Computed values

* Mg₃TeO₆ [R3̄, #148]: DFT (r2SCAN) density 4.47 g/cm³, energy above competing phases -49 meV/atom, cohesive energy 4.78 eV/atom [expt.: density 4.47 g/cm³ (rhombohedral Mg3TeO6 type, X-ray density)]